Task: estimate the r2SCAN+rVV10 result for an isolated slab with 8 metal-atom layers built from bulk ferroelectric Pca21 HfO₂ in the (101) orientation (polar axis [001], adsorbed species: NH₂⁻ (positive face) and H⁺ (negative face), 1 each per 36 Å²) (remark: not checked against measurements).
Answer: mean bond length of O bound to 2 cations (at the polarization's negative face) 1.97 Å, mean Bader charge of O bound to 2 cations (at the polarization's negative face) -1.25 e, mean bond length of O bound to 3 cations (at the polarization's negative face) 2.13 Å, mean Bader charge of O bound to 3 cations (at the polarization's negative face) -1.32 e, mean bond length of OH bound to 2 cations (at the polarization's negative face) 2.22 Å and mean Bader charge of OH bound to 2 cations (at the polarization's negative face) -0.70 e